{"formula": "α-RbN3", "xc": "r2SCAN+rVV10", "epitaxial strain on silicon (001) at the optimal symmetry-conserving lattice match [%]": 13.1, "minimum coincidence cell area A_min on Si(001) (misfit ≤ 2%) [Å²]": 192, "lattice mismatch strain with Si(001) for the best simple match that retains symmetry [%]": 13.11, "strain ε at the optimal simple lattice match with Si(001) [%]": 13.1}
{"formula": "Cu2BaO2", "sg": "I4_1/amd", "xc": "r2SCAN", "epitaxial strain on silicon (001) at the optimal symmetry-conserving lattice match [%]": 5.0, "minimum coincidence cell area A_min on Si(001) (misfit ≤ 2%) [Å²]": 133, "lattice mismatch strain with Si(001) for the best simple match that retains symmetry [%]": 5.0, "strain ε at the optimal simple lattice match with Si(001) [%]": 5.0}
{"formula": "InCoTc", "sg": "I4mm", "xc": "r2SCAN", "epitaxial strain on silicon (001) at the optimal symmetry-conserving lattice match [%]": 4.9, "minimum coincidence cell area A_min on Si(001) (misfit ≤ 2%) [Å²]": 74, "lattice mismatch strain with Si(001) for the best simple match that retains symmetry [%]": 4.9, "strain ε at the optimal simple lattice match with Si(001) [%]": 4.9}